amorphous hafnium zirconium oxynitride (Hf₀.₆₅Zr₀.₃₅ON₀.₆₆₇)
functional: r2SCAN meta-GGA
remark: a learned potential made the glass
εs: 25.2

amorphous zirconium hafnium silicon strontium oxynitride (Zr₀.₃₉Hf₀.₂₇Si₀.₁₈Sr₀.₁₆O₁.₀₇₉N₀.₅₀₈)
functional: r2SCAN meta-GGA
remark: a learned potential made the glass
εs: 17.6

a-Ta₀.₇₅Ga₀.₁₉Al₀.₀₆O₂.₂₅
functional: r2SCAN meta-GGA
remark: a learned potential made the glass
εs: 13.7

a-Si₀.₃₇Ta₀.₃₄Hf₀.₂₉O₂.₁₇
functional: r2SCAN+rVV10
remark: a learned potential made the glass
mass density: 5.833 g cm⁻³
Young's modulus of elasticity: 80.8 GPa
average cation coordination: 4.98
average bond distance: 1.884 Å
formation energy: -3.16 eV/atom

a-As₀.₅Se₀.₄₂Ge₀.₀₈
functional: r2SCAN meta-GGA
remark: a learned potential made the glass
εs: 11.9

a-Al₀.₅₉Si₀.₄₁O₁.₇₁
functional: r2SCAN+rVV10
remark: a learned potential made the glass
mass density: 2.709 g cm⁻³
Young's modulus of elasticity: 103 GPa
average cation coordination: 4.26
average bond distance: 1.732 Å
formation energy: -3.07 eV/atom

a-Si₀.₈₁Ca₀.₁₉Ox
functional: r2SCAN+rVV10
remark: a learned potential made the glass
mass density: 2.440 g cm⁻³
Young's modulus of elasticity: 70.6 GPa
average cation coordination: 4.34
average bond distance: 1.807 Å
formation energy: -3.04 eV/atom

a-Si₀.₆₂Ba₀.₂₈La₀.₁O₁.₆₇
functional: r2SCAN meta-GGA
remark: a learned potential made the glass
εs: 9.49

amorphous silicon lanthanum oxynitride (Si₀.₉₅La₀.₀₅O₁.₄₃₆N₀.₃₅₉)
functional: a learned potential
mass density: 2.652 g cm⁻³
atomic number density ρ0: 72.44 atoms/nm³
mean coordination of the cations: 4.122

a-Te₀.₆₃Ge₀.₁₃Sn₀.₁₃Si₀.₁₁
functional: r2SCAN with HSE06's shift
remark: a learned potential made the glass
index of refraction (n) for 1550 nm light: 4.216

a-Se₀.₇₅Ge₀.₁₇As₀.₀₈
functional: r2SCAN meta-GGA
remark: a learned potential made the glass
εs: 8.40

amorphous zirconium magnesium oxynitride (Zr₀.₅₃Mg₀.₄₇O₀.₆₁₂N₀.₆₁₂)
functional: r2SCAN meta-GGA
remark: a learned potential made the glass
εs: 19.0

a-In₀.₈₁Ge₀.₁₃Zn₀.₀₆Ox
functional: r2SCAN meta-GGA
remark: a learned potential made the glass
εs: 14.6

a-Zr₀.₅₇Ta₀.₂₇Si₀.₁Nb₀.₀₆O₂.₁₇
functional: r2SCAN+rVV10
remark: a learned potential made the glass
mass density: 5.801 g cm⁻³
Young's modulus of elasticity: 101 GPa
average cation coordination: 5.99
average bond distance: 2.050 Å
formation energy: -3.34 eV/atom

a-Zn₀.₅₁In₀.₃₃Hf₀.₀₈Sn₀.₀₈O₁.₃₂
functional: r2SCAN with HSE06's shift
remark: a learned potential made the glass
index of refraction (n) for 633 nm light: 2.094

amorphous silicon magnesium oxynitride (Si₀.₆₁Mg₀.₃₉O₀.₅₆₈N₀.₆₉₅)
functional: r2SCAN meta-GGA
remark: a learned potential made the glass
εs: 8.69

amorphous silicon aluminum oxynitride (Si₀.₈₇Al₀.₁₃O₀.₅₇₈N₀.₉₀₄)
functional: r2SCAN meta-GGA
remark: a learned potential made the glass
εs: 7.34

a-Sn₀.₄₁Zn₀.₂₁W₀.₂Al₀.₁₈O₁.₉
functional: r2SCAN meta-GGA
remark: a learned potential made the glass
εs: 13.0

a-Se₀.₄₄As₀.₂₇Ge₀.₁₈Si₀.₁₁
functional: a learned potential
mass density: 4.075 g cm⁻³
atomic number density ρ0: 34.49 atoms/nm³
average coordination: 2.855

a-Sb₀.₃₆As₀.₃₂Se₀.₃₂
functional: r2SCAN meta-GGA
remark: a learned potential made the glass
εs: 29.4

amorphous silicon aluminum oxynitride (Si₀.₇₁Al₀.₂₉O₁.₁₂₉N₀.₄₈₄)
functional: r2SCAN+rVV10
remark: a learned potential made the glass
mass density: 2.772 g cm⁻³
Young's modulus of elasticity: 137 GPa
average cation coordination: 4.10
average bond distance: 1.718 Å
formation energy: -2.36 eV/atom

a-Si₀.₅₂Sr₀.₃₅Y₀.₁₃O₁.₅₈
functional: r2SCAN meta-GGA
remark: a learned potential made the glass
εs: 9.02

a-Si₀.₆₄Zr₀.₂₅Al₀.₁₁O₁.₉₄
functional: r2SCAN with HSE06's shift
remark: a learned potential made the glass
theoretical optical band gap Eg from the Tauc plot: 5.90 eV
index of refraction (n) for 633 nm light: 1.647

a-HfTiZrOx (Hf:Ti:Zr = 51:35:14)
functional: r2SCAN with HSE06's shift
remark: a learned potential made the glass
theoretical optical band gap Eg from the Tauc plot: 4.26 eV
index of refraction (n) for 633 nm light: 2.232

amorphous As50Ge15Se35
functional: r2SCAN with HSE06's shift
remark: a learned potential made the glass
index of refraction (n) for 1550 nm light: 3.182

a-Se₀.₄₈Ge₀.₃₈Ga₀.₁₄
functional: r2SCAN+rVV10
remark: a learned potential made the glass
mass density: 4.818 g cm⁻³
Young's modulus of elasticity: 35.2 GPa
mean coordination number ⟨r⟩: 3.20
average bond distance: 2.497 Å
formation energy: -0.235 eV/atom

a-Zn₀.₃₃Mg₀.₃In₀.₂₉Hf₀.₀₈O₁.₂₂
functional: r2SCAN meta-GGA
remark: a learned potential made the glass
εs: 13.5

a-Zn₀.₄₉Zr₀.₂₈Ga₀.₁₆Sn₀.₀₇O₁.₄₃
functional: r2SCAN+rVV10
remark: a learned potential made the glass
mass density: 5.596 g cm⁻³
Young's modulus of elasticity: 112 GPa
average cation coordination: 5.01
average bond distance: 2.028 Å
formation energy: -2.36 eV/atom

amorphous Si72Mg23B5 oxynitride with 64% N
functional: r2SCAN with HSE06's shift
remark: a learned potential made the glass
theoretical optical band gap Eg from the Tauc plot: 4.84 eV
index of refraction (n) for 633 nm light: 1.873

amorphous Ge30Sb22Te48
functional: r2SCAN+D3
remark: a learned potential made the glass
formation energy: 0.0421 eV/atom

a-Si₀.₆Ca₀.₂Zr₀.₂O₁.₈
functional: r2SCAN meta-GGA
remark: a learned potential made the glass
εs: 8.64

amorphous Si76N24 at 2.615 g/cm³
functional: r2SCAN with HSE06's shift
remark: a learned potential made the glass; this method failed a lab check: refractive index
index of refraction (n) for 633 nm light: 3.532